First-principles data

According to r²SCAN+rVV10, TiCu$_2$SrS$_4$ (No. 17) has a shear modulus of 18 GPa and a Young's modulus of 47 GPa.
At the r²SCAN level, DyCo2B2 (I4/mmm) shows a shear modulus of 116 GPa and a Young's modulus of 280 GPa.